DFT results

compound & space group & system & method & remark & result \\
\hline
gas-phase reaction [GaMeCl2]2 → 2 GaMeCl2 & - & - & a collision-limit estimate on ωB97M-V//PBE0-D3(BJ) & not checked against measurements & log10 of an upper bound on the high-pressure rate constant in s⁻¹ (200 °C) 8.0; log10 of an upper bound on the high-pressure rate constant in s⁻¹ (300 °C) 10.0; log10 of an upper bound on the high-pressure rate constant in s⁻¹ (400 °C) 11.3 \\
isolated system of one neutral argon atom and one neutral gallium atom & - & lowest electronic state found, head-on collision, vs. center-of-mass energy & scalar-relativistic Hartree-Fock & not checked against measurements & distance of closest approach (at 1 eV) 2.392 Å; distance of closest approach (at 3 eV) 1.990 Å; distance of closest approach (at 10 eV) 1.607 Å; distance of closest approach (at 30 eV) 1.303 Å; distance of closest approach (at 100 eV) 0.983 Å; distance of closest approach (at 300 eV) 0.724 Å \\
a 4-atom Ag cluster on monolayer h-BN & - & lowest form found, unreacted with the surface & PBEsol & the same calculation in r2SCAN+rVV10 missed its lab check; a cluster changed between flat and heaped in this method & binding energy per atom against isolated adatoms (positive if bound) 1.35 eV; energy to detach one atom as an isolated adatom 2.18 eV; energy per atom relative to the bulk metal 1.61 eV; binding energy per atom against free atoms (positive if bound) 1.48 eV; energy to split into adsorbed clusters of 2 and 2 atoms 1.17 eV \\
gas-phase ion-pair formation e⁻ + NMe3 → NMe2⁺ + CH3⁻ + e⁻ & - & parent molecule: trimethylamine & CCSD(T)//ωB97X-D3(BJ) & not checked against measurements; a ground state's spin is unsure; the ion is taken intact, though it has a lower isomer & thermochemical threshold energy at 0 K 12.19 eV \\
NbP & I4$_{1}$md, no. 109 & suspended 0.78 nm diameter [110]-oriented nanowire, wire stoichiometry Nb$_{7}$P$_{7}$, 14 atoms in the 1D unit cell & RPBE on rescaled r²SCAN geometries & not checked against measurements & excess energy over the bulk crystal (0 K) 0.977 eV/atom; excess energy per nominal surface area (0 K) 1.87 J/m² \\
the reaction SiI2CH3* → SiICH3* + I* on Si-terminated Mo3Si(110) & - & - & rev-vdW-DF2 & - & Si-I distance in the transition state (breaking bond) 3.33 Å; magnitude of the transition state's imaginary frequency (rigid slab) 86 cm-1; net Bader charge on the adsorbate in the transition state -0.35 e; zero-point correction to the forward barrier -0.02 eV \\
bare Mo(110) substrate & - & ordered monolayer of the phosphonic acid C12H11O3P (R-PO(OH)2 → RPO3H* + ½ H2, R = biphenyl-4-yl) & rev-vdW-DF2 & this kind of calculation missed its lab check & packing density with the lowest energy per molecule (out of 3.58, 4.09 and 4.77) 4.77 molecules/nm² \\
amorphous InGaZnO4 of low density (5.24 g/cm³) & - & In atom (neighbours O at 2.09, 2.11, 2.16 and 2.34 Å; nearest metal Ga at 3.05 Å; 3.05 Å from the defect) with the most spin in its sphere at an O vacancy holding one H (charge 0; as H on metal; the missing O was bonded to 1 In, 1 Ga and 1 Zn; nearest metals Ga at 1.7 Å, Zn at 1.9 Å, Zn at 2.9 Å, In at 3.1 Å and In at 3.6 Å) & LAK on r²SCAN geometries & a learned potential made the glass; it may ionize in a larger cell & net s spin on the atom (in its PAW sphere) 0.148 electrons; net p spin on the atom (in its PAW sphere) 0.067 electrons; net d spin on the atom (in its PAW sphere) -0.003 electrons \\